Q: What does DFT-r2SCAN give for Ga5PtIr4 (P4/mmm, #123)?
A: The width of hyperbolic range is 0.00 eV and the mean interband ε2 from 800 to 2500 nm is 29.

Task: estimate the DFT-r2SCAN result for GaTi4N2S (P-6m2).
Answer: width of hyperbolic range 0.00 eV and mean interband ε2 from 800 to 2500 nm 33